DFT results

According to DFT (PBEsol), a (100)-oriented surface of monoclinic Sc₄TiO₄Se₄ [C2/m, #12] (13.1 Å film) has a work function of 3.9 eV. According to DFT (PBEsol), a (101)-oriented surface of tetragonal CaY₂Zn₂ [P4/mbm, #127] (11.8 Å film) has a work function of 3.1 eV. According to DFT (PBEsol), a slab model of the (110) surface of Sr₃MgIn₂ (about 9 Å thick, with Cd for the outermost In) has a work function of 2.9 eV. According to r2SCAN+SOC, a (100)-oriented surface of monoclinic Sr₃Mg₂Zn₇ [C2/m, #12] (14.0 Å film) has a work function of 3.0 eV. At the DFT (LDA) level, a (100)-oriented surface of tetragonal NpRh₂Ge₂ [I4/mmm, #139] (6.1 Å film) shows a work function of 4.3 eV. According to DFT (r2SCAN), a (100)-oriented surface of tetragonal HfTaSi [P4/nmm, #129] (5.7 Å film) has a work function of 4.2 eV. At the DFT (r2SCAN) level, a (110)-oriented surface of tetragonal HfPd₂In [P4/mmm, #123] (9.5 Å film) shows a work function of 4.2 eV. According to hybrid DFT (HSE06), a (101̄0)-oriented surface of trigonal In₂GaP₂As [P3̄m1, #164] (9.9 Å film) has a work function of 4.2 eV. According to r2SCAN+rVV10, a (100)-oriented surface of tetragonal Na₃CrO₄ [I4̄2m, #121] (12.5 Å film) has a work function of 3.3 eV. At the DFT (r2SCAN) level, a (110)-oriented surface of cubic IrPdCuGa [F4̄3m, #216] (6.3 Å film) shows a work function of 5.0 eV. At the r2SCAN+D3(BJ) level, an ultrathin sheet of monoclinic Ti₂Sn₃SSe₉ [Cm, #8] (2 layers) shows a work function of 6.0 eV. At the optB88-vdW level, a slab model of the (100) surface of TaRu₂Ge (about 8 Å thick (on the ordered crystal's own axes)) shows a work function of 4.7 eV. At the SCAN+rVV10 level, a (001)-oriented surface of cubic PoSe₃ [Im3̄m, #229] (8.8 Å film) shows a work function of 4.5 eV. At the DFT (r2SCAN) level, a slab model of the (001) surface of Au₂Al (about 11 Å thick, with Zn for the outermost Au) shows a work function of 4.1 eV. According to DFT (PBEsol), a (100)-oriented surface of tetragonal FeIr₂Rh [I4/mmm, #139] (3.8 Å film) has a work function of 5.3 eV. According to DFT (LDA), a slab model of the (001) surface of Fe₂PdNi₆ (about 7 Å thick (on the ordered crystal's own axes), with Pt for the outermost Ni) has a work function of 4.9 eV.